{"formula": "a-InGaZnO4 model prepared by cooling at 270 K/ps", "case": "no defects", "xc": "LAK on r2SCAN geometries", "remark": "such values missed their lab check; a learned potential made the glass", "mean size of the quadrupole coupling C_Q of ⁶⁷Zn (highest of 8 quenched samples) [MHz]": 26.7, "scatter (1σ) of the mean size of the quadrupole coupling C_Q of ⁶⁷Zn (over 8 quenched samples) [MHz]": 2.3, "mean size of the quadrupole coupling C_Q of ⁷¹Ga (mean over 8 quenched samples) [MHz]": 16.8, "mean size of the quadrupole coupling C_Q of ⁷¹Ga (lowest of 8 quenched samples) [MHz]": 15.3, "mean size of the quadrupole coupling C_Q of ⁷¹Ga (highest of 8 quenched samples) [MHz]": 19.2, "scatter (1σ) of the mean size of the quadrupole coupling C_Q of ⁷¹Ga (over 8 quenched samples) [MHz]": 1.1}